Calculated properties

Compound & Method & Remark & Result \\
\hline
cubic copper(100)/orthorhombic GeAsSe(001) contact & r2SCAN+rVV10 with HSE06 band edges & this method failed a lab check: a barrier's change between two metals on one substrate & electron barrier 0.908 eV; hole barrier 1.37 eV \\
monoclinic Ir$_{4}$Si$_{5}$(001)/monoclinic yttrium tantalate (010) contact & r2SCAN+rVV10 with HSE06 band edges & this method failed a lab check: a barrier's change between two metals on one substrate & electron barrier 0.880 eV; hole barrier 4.75 eV \\
amorphous SnO2 on GaN & r2SCAN with hybrid band edges & a learned potential made the glass; this method failed a lab check: barrier for electrons & electron barrier -1.19 eV \\
BaGe on Si(110) & r2SCAN with HSE06 band edges & - & electron barrier 0.568 eV; hole barrier 0.551 eV \\
cubic ScPt$_{3}$(100)/cubic cadmium sulfide (100) contact, fit 2 & r2SCAN+rVV10 with HSE06 band edges & this method failed a lab check: a barrier's change between two metals on one substrate & electron barrier 0.542 eV; hole barrier 1.57 eV \\
Fm-3m Al(110) on P-3m1 La2O3(01-11) & r2SCAN+rVV10 with HSE06 band edges & this method failed a lab check: a barrier's change between two metals on one substrate & electron barrier 1.48 eV; hole barrier 3.79 eV \\
Ta(110) on Al2O3(100) (β-gallia structure) & r2SCAN+rVV10 with HSE06 band edges & - & electron barrier 2.12 eV \\
orthorhombic titanium monosilicide (001)/orthorhombic iron diphosphide (010) contact & r2SCAN+rVV10 with HSE06 band edges & this method failed a lab check: a barrier's change between two metals on one substrate & electron barrier 0.321 eV; hole barrier 1.29 eV \\
hexagonal carbon(0001)/tetragonal germanium dioxide (100) contact & r2SCAN+rVV10 with HSE06 band edges & this method failed a lab check: a barrier's change between two metals on one substrate & electron barrier -0.00130 eV; hole barrier 3.75 eV \\
Cmce Ga(001) on P-4m2 AlGaAs2(100) [zincblende (110)] & r2SCAN+rVV10 with HSE06 band edges & this method failed a lab check: a barrier's change between two metals on one substrate & electron barrier 1.14 eV; hole barrier 0.610 eV \\
1L-α-In$_{2}$Se$_{3}$ (tetrahedral indium down)/tantalum(110) & r2SCAN+rVV10 with HSE06 band edges & the sheet didn't stay whole; this method failed a lab check: a barrier's change between two contacts, against spectra & electron barrier 0.540 eV; hole barrier 0.997 eV \\
palladium(001) bonded to lanthanum gallate (120) (orthorhombic perovskite structure) & r2SCAN+rVV10 with HSE06 band edges & - & electron barrier 2.98 eV \\
P4/mmm PdHg(101) on Pna21 CdP2(110) & r2SCAN+rVV10 with HSE06 band edges & this method failed a lab check: a barrier's change between two metals on one substrate & electron barrier 1.11 eV; hole barrier 1.01 eV \\
osmium(0001) bonded to hafnium oxide (100) (polar orthorhombic hafnia structure) & r2SCAN+rVV10 with HSE06 band edges & - & electron barrier 2.56 eV \\
orthorhombic zirconium disilicide (010)/tetragonal BST50(110) [perovskite (100)] contact & r2SCAN+rVV10 with HSE06 band edges & this method failed a lab check: a barrier's change between two metals on one substrate & electron barrier 0.199 eV; hole barrier 3.11 eV \\
Fm-3m Cu(100) on P-3m1 PtS2(0001) & r2SCAN+rVV10 with HSE06 band edges & this method failed a lab check: a barrier's change between two metals on one substrate & electron barrier 0.502 eV; hole barrier 0.697 eV \\
cubic iridium(110)/trigonal SrMg$_{2}$Sb$_{2}$(10$\bar{1}$1) contact, fit 2 & r2SCAN+rVV10 with HSE06 band edges & this method failed a lab check: a barrier's change between two metals on one substrate & electron barrier 0.569 eV; hole barrier 0.726 eV \\
tetragonal TaMoN(001)/orthorhombic osmium diantimonide (101) contact & r2SCAN+rVV10 with HSE06 band edges & this method failed a lab check: a barrier's change between two metals on one substrate & electron barrier 0.725 eV; hole barrier 0.160 eV \\
nickel(001) bonded to beryllium aluminate (100) (olivine structure) & r2SCAN+rVV10 with HSE06 band edges & - & electron barrier 4.79 eV \\
iridium(111) bonded to barium fluoride (110) (fluorite structure) & r2SCAN+rVV10 with HSE06 band edges & - & electron barrier 4.35 eV \\
cubic titanium carbide (100)/tetragonal AlGaAs$_{2}$(100) [zincblende (110)] contact & r2SCAN+rVV10 with HSE06 band edges & this method failed a lab check: a barrier's change between two metals on one substrate & electron barrier 0.635 eV; hole barrier 1.12 eV \\
hexagonal vanadium aluminum carbide (0001)/orthorhombic dysprosium chloride (021) contact & r2SCAN+rVV10 with HSE06 band edges & this method failed a lab check: a barrier's change between two metals on one substrate; 4f levels left out & electron barrier 0.346 eV; hole barrier 4.44 eV \\
NiAl(110) on La2O3(0001) (A-type sesquioxide structure) & r2SCAN+rVV10 with HSE06 band edges & - & electron barrier 1.87 eV \\
1L-α-In$_{2}$Se$_{3}$ (tetrahedral indium down)/aluminum(110) & r2SCAN+rVV10 with HSE06 band edges & the sheet didn't stay whole; this method failed a lab check: a barrier's change between two contacts, against spectra & electron barrier 0.296 eV; hole barrier 1.24 eV \\
Fm-3m Au(111) on Aea2 Si2CN4(100) & r2SCAN+rVV10 with HSE06 band edges & this method failed a lab check: a barrier's change between two metals on one substrate & electron barrier 3.91 eV; hole barrier 1.86 eV \\
NiGa on InP(001) & r2SCAN with HSE06 band edges & this method failed a lab check: a barrier's change between two contacts on one III–V crystal; this method failed a lab check: a barrier's change between two nitrides or other such compounds on Si or Ge & electron barrier 0.430 eV; hole barrier 0.906 eV \\
P63/mmc Re(0001) on P21212 As2SO6(001) & r2SCAN+rVV10 with HSE06 band edges & this method failed a lab check: a barrier's change between two metals on one substrate & electron barrier 2.95 eV; hole barrier 2.77 eV \\
cubic yttrium antimonide (100)/orthorhombic GeAsSe(001) contact & r2SCAN+rVV10 with HSE06 band edges & this method failed a lab check: a barrier's change between two metals on one substrate & electron barrier 0.411 eV; hole barrier 1.87 eV \\
rhombohedral nickel subsulfide (01$\bar{1}$2)/monoclinic bismuth scandate (010) contact & r2SCAN+rVV10 with HSE06 band edges & this method failed a lab check: a barrier's change between two metals on one substrate & electron barrier 1.10 eV; hole barrier 2.49 eV \\
chromium on AlGaSb$_{2}$(001) & r2SCAN with HSE06 band edges & this method failed a lab check: a barrier's change between two contacts on one III–V crystal; this method failed a lab check: a barrier's change between two nitrides or other such compounds on Si or Ge & electron barrier 0.621 eV; hole barrier 0.227 eV \\
orthorhombic nickel germanide (101)/cubic potassium oxide (111) contact & r2SCAN+rVV10 with HSE06 band edges & this method failed a lab check: a barrier's change between two metals on one substrate & electron barrier 2.56 eV; hole barrier 0.659 eV \\
tantalum nitride on boron phosphide (001) & r2SCAN with HSE06 band edges & this method failed a lab check: a barrier's change between two contacts on one III–V crystal; this method failed a lab check: a barrier's change between two nitrides or other such compounds on Si or Ge & electron barrier 1.07 eV; hole barrier 0.875 eV \\